At the DFT (r2SCAN) level, Ag₂Ga₃ (space group No. 164) shows an enthalpy of formation of 0.1 eV/atom. According to vdW-DF, Sc₄GaN₅ (space group No. 166) (remark: doubtful: it includes the strain energy of another functional's geometry) has an enthalpy of formation of -1.8 eV/atom. According to DFT-PBEsol, 2H-AgAlO₂ has an enthalpy of formation of -2.1 eV/atom. At the PET-OMat-S (machine-learned potential) level, CaLaZn₄ (space group No. 44) shows an enthalpy of formation of -0.3 eV/atom.